Calculations on Ag diffusion along the Σ17 (410)[001] symmetric tilt grain boundary in fcc Cu with DFT (r2SCAN) (remark: this method missed its lab check) yield a segregation energy from its most stable site in bulk Cu (negative if bound) of -0.87 eV. Calculations on Cl diffusion along the coincidence interface of Cu(111) with Si-terminated 3C-SiC(111) (matched at 13:9 surface cells, rotated by 13.9°, SiC strained by -1.4% and -1.4%) with DFT (r2SCAN) (remark: this method missed its lab check; an idealized interface) yield a segregation energy from its most stable site in bulk Cu (negative if bound) of -1.56 eV. Calculations on Ti diffusion along the coincidence interface of Cu(111) with bcc Ta(110) (matched at 14:10 surface cells, rotated by 10.2°, Ta strained by 3.1% and -2.7%) with DFT (r2SCAN) (remark: this method missed its lab check; an idealized interface) yield a segregation energy from its most stable site in bulk Cu (negative if bound) of -0.33 eV. With DFT (r2SCAN), we obtain for S diffusion along the coincidence interface of Cu(111) with Ta-terminated trigonal Ta2N(0001) (matched at 13:9 surface cells, rotated by 13.9°, Ta2N strained by -1.2% and -1.2%) (remark: this method missed its lab check; an idealized interface) a segregation energy from its most stable site in bulk Cu (negative if bound) of -1.13 eV. Calculations on Ag diffusion along the coincidence interface of Cu(111) with N-terminated wurtzite AlN(000-1) (matched at 13:9 surface cells, rotated by 13.9°, AlN strained by -2.2% and -2.2%) with RPBE (remark: the same calculation in r2SCAN missed its lab check; an idealized interface; the cell's two interfaces act on each other across the thin layer) yield a segregation energy from its most stable site in bulk Cu (negative if bound) of -0.28 eV.